Computed values

Crystal  Space group  System  Method  Result
ZrTaCr2C4  R-3m  -  PBEsol+DMFT  largest lasting moment of a d shell in the paramagnet 1.001 μB; largest instantaneous moment of a d shell 2.121 μB; mass enhancement of the quasiparticles 2.124
monoclinic VPt4  C2/m  -  PBEsol+DMFT  largest lasting moment of a d shell in the paramagnet 0.340 μB; largest instantaneous moment of a d shell 1.908 μB; mass enhancement of the quasiparticles 1.101
hexagonal Co7Ag  P-6m2  +1.2% uniaxial strain along [11-20]  PBEsol+DMFT  largest lasting moment of a d shell in the paramagnet 0.958 μB; largest instantaneous moment of a d shell 1.652 μB; mass enhancement of the quasiparticles 2.619
tetragonal Co4PtPd4  I4/mmm  -  PBEsol+DMFT  largest lasting moment of a d shell in the paramagnet 1.480 μB; largest instantaneous moment of a d shell 1.853 μB; mass enhancement of the quasiparticles 3.627
orthorhombic TiRuAs2O8  Amm2  -  PBEsol+DMFT  largest lasting moment of a d shell in the paramagnet 0.377 μB; largest instantaneous moment of a d shell 1.713 μB; mass enhancement of the quasiparticles 1.205
rhombohedral VMoS2Te2  R3m  on the lattice of WMoS2Te2  PBEsol+DMFT  largest lasting moment of a d shell in the paramagnet 0.669 μB; largest instantaneous moment of a d shell 1.930 μB; mass enhancement of the quasiparticles 1.631
orthorhombic Ge3NbO8  Cmmm  on the lattice of Hf3NbO8  PBEsol+DMFT  largest lasting moment of a d shell in the paramagnet 0.118 μB; largest instantaneous moment of a d shell 1.376 μB; mass enhancement of the quasiparticles 1.056
tetragonal BaLaMn2S5  P4/mmm  -0.75% biaxial strain in the (001) plane  PBEsol+DMFT  largest lasting moment of a d shell in the paramagnet 3.837 μB; largest instantaneous moment of a d shell 3.966 μB
VMoPtNi  Pmmm  -  PBEsol+DMFT  largest lasting moment of a d shell in the paramagnet 0.212 μB; largest instantaneous moment of a d shell 1.858 μB; mass enhancement of the quasiparticles 1.264
Ir4PdNi  Amm2  -  PBEsol+DMFT  largest lasting moment of a d shell in the paramagnet 0.200 μB; largest instantaneous moment of a d shell 1.062 μB; mass enhancement of the quasiparticles 1.165
Lu3Fe2Co6Ni  R-3m  -  PBEsol+DMFT  largest lasting moment of a d shell in the paramagnet 1.700 μB; largest instantaneous moment of a d shell 2.305 μB; mass enhancement of the quasiparticles 2.699
monoclinic NbW2AgAl5  C2  -  PBEsol+DMFT  largest lasting moment of a d shell in the paramagnet 0.143 μB; largest instantaneous moment of a d shell 1.744 μB; mass enhancement of the quasiparticles 1.037
hexagonal W2Ir3Co3  P-6m2  +1.5% biaxial strain in the (11-20) plane  PBEsol+DMFT  largest lasting moment of a d shell in the paramagnet 0.353 μB; largest instantaneous moment of a d shell 1.507 μB; mass enhancement of the quasiparticles 1.482
Fe2Pt2PdNi2  C2/m  -  PBEsol+DMFT  largest lasting moment of a d shell in the paramagnet 2.571 μB; largest instantaneous moment of a d shell 2.802 μB
hexagonal LaFe2Ga  P6_3/mmc  -  PBEsol+DMFT  largest lasting moment of a d shell in the paramagnet 0.977 μB; largest instantaneous moment of a d shell 1.997 μB; mass enhancement of the quasiparticles 2.409
WNb3S7Te  Pm  -  PBEsol+DMFT  largest lasting moment of a d shell in the paramagnet 0.237 μB; largest instantaneous moment of a d shell 1.692 μB; mass enhancement of the quasiparticles 1.131